Compound  Space group  Case  Functional  Remark  Result  experiment
trigonal Ta3Cu2Al3  P3m1  -  HISS  -  calculated band gap 0.00 eV  -
tetragonal Ba2CuAuO4  P4/mmm  neutral Cu self-interstitial, cell size N_atoms = 32  BLYP  doubtful  net spin moment of the cell 0.001 μB  -
(101)-oriented tetragonal Sr2Cu surface  I4/mcm  slab thickness = 7.7 Å  rev-vdW-DF2  doubtful: it includes the strain energy of another functional's geometry  surface energy 0.50 J/m²  -
trigonal Cd4Zn2Se5Te  P3m1  neutral Cd on the Zn site (next to 4 Se), supercell size: 36 atoms, reference: pure elements  rev-vdW-DF2  doubtful: it includes the strain energy of another functional's geometry  formation energy 0.05 eV  -
orthorhombic ScNb2B4  Immm  -  DFT (PBEsol)  without LO-TO splitting  highest zone-center phonon frequency 746 cm⁻¹  -
(311)-oriented alpha′-Ag3In surface  Pm-3m  slab thickness = 7.5 Å  PET-OMat-S (machine-learned potential)  -  surface energy 0.73 J/m²  -
zinc-blende cadmium(II) selenide  F-43m  -  HSE12s  -  calculated widest gap near the Fermi level 1.587 eV; calculated gap between filled and empty levels 1.587 eV  band gap 1.7 eV (sphalerite, 300 K, direct)
cubic Y2IrRh  Fm-3m  -  optPBE-vdW  -  density of states within about 0.4 eV of the Fermi level 0.417 states/eV per atom  -